Calculated properties

Within DFT (r2SCAN), rhombohedral Sc4C2O in R-3m is found to have a minimum Sc–C interatomic distance of 2.23 Å and a minimum Sc–O interatomic distance of 2.32 Å.

Within hybrid DFT (HSE06), monoclinic U2AgTl3S6 in C2/m is found to have a calculated lowest direct bandgap of 2.15 eV.

Within r2SCAN+rVV10, tetragonal Pb2Cs3I5Br2 in I4/mmm is found to have an E_hull of 66 meV atom⁻¹, an atomisation energy per atom of 2.88 eV atom⁻¹, a density of 4.51 g/cm³ and a formation energy E_f calculated with spin–orbit coupling (SOC) of -1.269 eV atom⁻¹.

Within DFT (r2SCAN), tetragonal Pd2LaAs2 in P4/nmm is found to have a ρ × λ (worst axis) of 47.9 ×10⁻¹⁶ Ω m².

Within DFT (r2SCAN), orthorhombic ordered Hf0.375Zr0.5Ti0.125 in Pmm2 is found to have a minimum Hf–Ti interatomic distance of 2.86 Å, a NN Hf–Hf separation of 2.91 Å, a minimum Zr–Ti interatomic distance of 2.91 Å and a minimum Hf–Zr interatomic distance of 2.99 Å.

Within DFT (r2SCAN), orthorhombic IrRhMg2O8 in Cmmm is found to have a Fermi-level density of states of 0.064 per eV per atom.

Within r2SCAN+U+rVV10 shifted to the HSE06 gap, monoclinic V3TeI4Cl3 in Cm is found to have a refractive index nb at 589 nm of 2.25, a RI at 589 nm (almost normal to the bc plane) of 2.16 and a 589 nm refractive index for polarization 10° off the c-axis of 2.35.

orthorhombic Al4ZnCu8 in Pmm2 was studied in DFT (r2SCAN), where its minimum Cu–Zn interatomic distance equals 2.38 Å, its minimum Cu–Al interatomic distance equals 2.43 Å and its NN Cu–Cu separation equals 2.48 Å.

Within DFT (r2SCAN), orthorhombic BiAu5Sr6 in Cmmm is found to have a Sr 4d partial density of states at the Fermi level per eV per Sr atom of 0.67, an Au 5d partial density of states at the Fermi level per eV per Au atom of 0.038, a Bi 6s partial density of states at the Fermi level per eV per Bi atom of 0.025 and a Bi 6p partial density of states at the Fermi level per eV per Bi atom of 0.25.

Within DFT (r2SCAN), the 155Gd Mössbauer spectrum of tetragonal TiGdGe in I4/mmm is found to have an isomer shift δ at the Gd site referred to a source embedded in SmPd3 of 0.43 mm/s, an eQV_zz(Gd) of -0.82 mm/s, an electric field gradient Vzz at Gd of -1.85 ×10²¹ V/m² and a quadrupole asymmetry parameter for gadolinium of 0.00.

monoclinic BiSb11 in Cm was studied in hybrid DFT (HSE06), where its calculated bandgap energy equals 0.00 eV.

hexagonal Cd2Tb in P6/mmm was studied in DFT (r2SCAN), where its occupation n_5d per Tb atom equals 2.6, its EF-referenced center of mass of the occupied Tb 5d partial DOS equals -1.72 eV, its occupation n_4d per Cd atom equals 9.9 and its EF-referenced center of mass of the occupied Cd 4d partial DOS equals -9.03 eV.